isolated system of one neutral fluorine atom and one neutral nickel atom, lowest electronic state found, spin-unrestricted
functional: scalar-relativistic r2SCAN
number of excess majority-spin electrons at a distance of 0.4 Å: 1
number of excess majority-spin electrons at a distance of 0.45 Å: 1
number of excess majority-spin electrons at a distance of 0.5 Å: 1
number of excess majority-spin electrons at a distance of 0.6 Å: 1
number of excess majority-spin electrons at a distance of 0.7 Å: 1
number of excess majority-spin electrons at a distance of 0.8 Å: 1

α-phase Al2O3(0001) surface after hydroxylation, with an areal density of bridging OH of 15.3 nm⁻², reaction O-AlMe2* + O3 → O-AlMe(OOOMe)* (oxidant's insertion; following O-H* + AlMe3 → O-AlMe2* + CH4; the grafted Al is bonded to one O and one OH of the surface), 1.37 nm² cell
functional: ωB97M-V//r2SCAN+rVV10
remark: not checked against measurements; a barrierless path may exist; a lower path may exist; a spin crossing wasn't calculated; its electronic state is in doubt; one determinant describes ozone poorly
ETS − E(separated reactants): -1.02 eV
activation energy for the back reaction: 2.74 eV

aqueous SiF3-OB(OH)2 + H2O reaction with H3PO4 assistance (Si-O cleavage, borosilicate glass cluster model), 3 further explicit waters, etchant at 1 mol/L, associative path
functional: r2SCAN-D4/SMD//B3LYP-D4
remark: this method missed its lab check
ΔG of the product complex vs. separated reactants (25 °C): -2.9 kJ/mol

non-crystalline In–Ga–Zn oxide with [In]:[Ga]:[Zn] = 2:1:1, O atom (bonded to 3 In and 1 Ga; 3.65 Å from the defect) at interstitial H (charge +1; as a hydroxyl; nearest metals In at 2.7 Å, In at 2.7 Å, In at 2.8 Å, In at 3.2 Å and Ga at 3.4 Å)
functional: r2SCAN meta-GGA
remark: not checked against measurements; a learned potential made the glass; without the cell's charged background, about 0.2 eV higher per unit of positive charge; with the core hole its sign may differ
initial-state chemical shift of the O 1s binding energy from its mean in the defect-free film: 0.42 eV
initial-state oxygen 1s core-electron binding energy minus that of the same atom without the defect: 0.25 eV

Hf(OEt)4 adsorbed on Si0.5Ge0.5(100)-(2×1), with one H on each dimer atom, coverage 0.41 per nm², reacted: its Hf on 1 Ge, 1 of its O on 1 Si, inserted into a surface bond, and in the surface 1 Ge-Si bond opened
functional: ωB97M-V//r2SCAN+rVV10
remark: not checked against measurements; one random arrangement of the alloy; counts from the monomer, though the vapour can be largely dimers; other products may be lower
adsorption energy of the reacted state relative to the gas-phase molecule (negative if exothermic): -1.02 eV

oxygen vacancy (V_O) close to the interface between amorphous SiO2 and amorphous InGaZnO4 (model 2), 3.4 Å into the amorphous InGaZnO4 from interface 2, total charge +1, reaction: H in the O vacancy → the vacancy + H on a nearby anion
functional: r2SCAN meta-GGA
remark: one path at one site in one model; an end point may not be fully relaxed; only H's modes are counted; not checked against measurements
zero-point vibrational energy (ZPVE) correction to the forward barrier height, with H: -0.047 eV
ZPE correction to the forward barrier (D): -0.033 eV
change in reverse barrier height due to zero-point energy, H case: -0.203 eV
ZPE(transition state) − ZPE(final state) for deuterium: -0.143 eV
ΔE_ZPE (reaction, H): 0.156 eV
ZPE correction to ΔE_rxn with D in place of H: 0.110 eV

amorphous In-Ga-Zn oxide (In:Ga:Zn = 3:1:1), O atom (neighbours Ga at 1.83 Å (which has 4 O), Ga at 2.06 Å (5 O), In at 2.07 Å (5 O)), defect-free, quenched sample 3, 1 eV broadening, energy scale calibrated to ZnO's measured peak
functional: LAK with a full core hole on r2SCAN geometries
remark: such values missed their lab check; a learned potential made the glass
O K-edge absorption onset at a cross section of 0.25 Mb: 531.55 eV
center of mass of the O K-edge XAS spectrum between 528 and 548 eV: 538.62 eV
O K-edge XANES peak energy (peak 1 of 3): 534.7 eV
position of the 2nd of 3 oxygen K-edge absorption peaks: 539.9 eV
energy of the 3rd of 3 peaks in the O K-edge XAS spectrum: 544.2 eV

non-crystalline Si4O5N2, one NH3 molecule, at one cell's bottleneck, in a ring of 8 Si, 4 N and 4 O atoms, centred 1.95 Å from the nearest atom of the undisturbed glass, closest contact H to O 2.32 Å
functional: transition-state theory on r2SCAN+rVV10
remark: not checked against measurements; a learned potential made the glass; may hold only below about 10^-3 Pa; uncertain by an order of magnitude or more; a real film may be far more permeable
base-10 logarithm of the gas permeability of that cell in mol/(m·s·Pa) at 25 °C in the dilute limit: -26.4

tetragonal Ta4N5 in No. 87, Al_Ta defect, rich limits set by the pure elements or spontaneous vacancies, ignoring other compounds
functional: optB86b-vdW on r2SCAN geometries
remark: not checked against measurements
heat of solution of bulk aluminum at the Ta-rich limit: 0.54 eV
heat of solution of bulk aluminum at the N-rich limit: -2.01 eV

bare monoclinic HfO2(-111) slab, one impact of a neutral 25 eV Ar atom, incident along the normal, aimed at a point 0.1 Å from the middle of the widest gap between the top atoms, on a line that passes 0.30 Å from O 2.0 Å below the top and 1.78 Å from Hf 1.5 Å below the top, slab at 0 K, depths below the host's highest atom, negative above it
functional: r2SCAN molecular dynamics
remark: one trajectory, not a mean
slab KE at t = 154.3 fs: 6.45 eV

bare TiN(100), MoCl5 adsorbed on a full inhibitor layer of thiophene (bound by thiophene → C4H3S* + ½ H2; 3.9 per nm²), less one molecule per cell,, 1.78 nm² cell
functional: transition-state theory on rev-vdW-DF2//r2SCAN+rVV10
remark: not checked against measurements; its electronic state is in doubt; with estimated vibrations
activation energy of non-dissociative desorption at 400 °C (Arrhenius): 3.16 eV
base-10 logarithm of the rate constant for desorption of the intact molecule in s⁻¹ at 250 °C: -11.2
base-10 logarithm of the rate constant for desorption of the intact molecule in s⁻¹ at 400 °C: -4.4
base-10 logarithm of the rate constant for desorption of the intact molecule in s⁻¹ at 550 °C: -0.1

bare (110) face of copper, reaction Hf(NMe2)4 → Hf(NMe2)3* + NMe2* (Hf(NMe2)4 = tetrakis(dimethylamido)hafnium) at a full inhibitor layer of butanethiol (bound by BuSH → C4H9S* + ½ H2; 5.6 per nm²), 1.08 nm² cell, gas at 10 Pa
functional: transition-state theory on r2SCAN+rVV10
remark: not checked against measurements; a surface atom is drawn up, over an unknown barrier; from a constrained structure, not a true saddle; the inhibitors move aside, over an unknown barrier; with estimated vibrations
log10 of the first-order pre-exponential factor for reaction of the adsorbed species in s⁻¹ at 250 °C: 9.9
log10 of the forward rate constant from the adsorbed state (s⁻¹) at 250 °C: -30.7

cleavage of chlorine from surface-bound MoCl5, with MoCl4 and Cl both staying adsorbed, on Mo3Si(110) terminated by silicon
functional: r2SCAN+rVV10//rev-vdW-DF2
remark: the same calculation in rev-vdW-DF2 missed its lab check; the saddle has no imaginary mode on a rigid slab; it probably has a faster way to split
activation energy from the adsorbed reactant: 0.35 eV
TS energy vs. gas-phase reactant: -3.54 eV

adsorbate-free Ru (0001) facet, I atom (bonded to 3 Ru of the surface) of reacted TiI4 (split into I3Ti (on Ru) and I (on Ru)), coverage 0.99 per nm²
functional: r2SCAN+rVV10
remark: other products may be lower
d_min(I_ads–Ru_surf): 2.71 Å
distance from I to the farthest surface Ru atom bonded to it: 2.77 Å
vertical distance above the highest heavy atom of the adsorbate-free surface: 2.2 Å

gas-phase bond fission of MnCl(CO)2 yielding Mn(CO)2 + Cl
functional: CCSD(T)//ωB97X-D3(BJ)
remark: not checked against measurements; spin-contaminated
dissociation energy at 0 K: 4.27 eV

isolated system of one neutral tin atom and one neutral tellurium atom, lowest electronic state found, head-on collision, by centre-of-mass energy
functional: scalar-relativistic PBE0
remark: not checked against measurements
minimum internuclear distance at a collision energy of 1 eV: 1.976 Å
minimum internuclear distance at a collision energy of 3 eV: 1.908 Å
minimum internuclear distance at a collision energy of 10 eV: 1.754 Å
minimum internuclear distance at a collision energy of 30 eV: 1.534 Å
minimum internuclear distance at a collision energy of 100 eV: 1.249 Å
minimum internuclear distance at a collision energy of 300 eV: 1.000 Å